crystal; symmetry; system; functional; remark; result
SnGe3S2Se2; -; 2D form; PBE; doubtful; E_vac − E_CBM 3.42 eV
NbWMo2S8; Pmm2; +4.5% shear strain between [100] and [001]; r²SCAN+D3(BJ); -; calculated band-gap energy 0.00 eV
Mg6SiSnGe; Imm2; -; PBE; -; "lattice parameter a 4.624 Å; cell length b 6.534 Å; c 13.81 Å; ρ 2.906 g/cc; average nearest-neighbor distance ⟨dNN⟩ 2.787 Å; shortest Ge–X distance (X in the first shell) 2.789 Å"
BaCaHf2O6; I-42m; at 1.5 GPa; SevenNet-0+D3(BJ) (machine-learned potential); -; volume per atom 13.6 Å^3/atom
Hf2SSe2Te; P3m1; at 1.5 GPa; optB86b-vdW; -; density of states within about 0.2 eV of the Fermi energy 0.210 states/eV per atom
In2CO3; P63/mcm; -; PBEsol; -; E_f -1.01 eV per atom
Ga3P2As; P3m1; on the lattice of In3P2As; PBE; -; "average nearest-neighbor distance ⟨dNN⟩ 2.582 Å; mean distance between the gallium site and the 4 closest atoms 2.614 Å"
wurtzite silicon carbide; -; -; PET-MAD-S 1.6 (machine-learned potential); -; total energy with respect to the R3m structure 8.06 meV per atom
RuPt; P4/mmm; -0.8% biaxial strain in the (001) plane; r2SCAN; -; frequency of the lowest Γ-point optical mode (negative values denote imaginary frequencies) 156.8 1/cm
germanium (Ge); -; 2D form; revPBE+D3(BJ); -; frequency of the lowest Γ-point optical mode (negative values denote imaginary frequencies) -139.9 1/cm
GeBiSbTe4; -; sheet, +2% uniaxial strain in its plane, at right angles to a shortest lattice vector, other dimensions held; PBEsol; -; calculated band-gap energy 0.17 eV
Cr5ZnAs3; P-3c1; -; PBE; -; volume per atom 13.7 Å^3/atom
InGaSb2; P3m1; -; r²SCAN+rVV10; -; E_f -0.16 eV per atom
TiNb; Cmmm; -; optB86b-vdW; -; "density of states within about 0.2 eV of the Fermi energy 1.692 states/eV per atom; average vF 3.655 10⁵ m/s"
ScCuTe2; P3m1; -; SevenNet-l3i5 (machine-learned potential); -; B0 57 GPa
PbAsO3; Fm-3m; at 4 GPa; PBEsol; -; "lattice parameter a 7.849 Å; ρ 9.069 g/cc; average nearest-neighbor distance ⟨dNN⟩ 2.066 Å; shortest Pb–X distance (X in the first shell) 2.777 Å; maximum first-shell bond length around lead 2.777 Å; change in cell volume -2.297 %"
Cd3Zn5; Pmm2; at 12 GPa; PBEsol; -; volume per atom 14.8 Å^3/atom
ScAl3O6; Pm; -; rSCAN; -; average electron effective mass 0.64 mₑ
CuZn4O5; I-4m2; -; r2SCAN; -; magnetic moment 0.10 μB/atom
K2NaCl3; I4/mmm; -; GW (G₀W₀@PBE); -; calculated band-gap energy 7.70 eV
SnSi4C5; I-4m2; at 15 GPa; PBEsol; -; change in cell volume -6.317 %
Cd4Zn2S3Se3; P3m1; -; PET-OMAD-S (machine-learned potential); -; "G_VRH 18.62 GPa; polycrystalline Young's modulus (Hill) 50.44 GPa; c11 80.13 GPa; c12 46.27 GPa; c13 40.90 GPa; c33 106.3 GPa"
Cs2VPbBr6; Fm-3m; -; LAK; doubtful: it includes the strain energy of another functional's geometry; E_f -1.72 eV per atom
Li2PbHfSe4; Pmm2; at 2 GPa; PBE; -; calculated smallest valence-to-conduction band gap at the same k-point 0.478 eV